HSE06 run on Sr4Sb2O [I4/mmm] finished: computed min. direct gap = 1.87 eV